DFT results

| compound | space group | theory | DOS within ~0.4 eV of E$_{F}$ [states/eV per atom] | near-E$_{F}$ spin polarization [%] | maximum local spin moment [Bohr magnetons] |
|---|---|---|---|---|---|
| VZr2Se6 | P-31m | r2SCAN meta-GGA | 0.386 | 69.72 | 1.480 |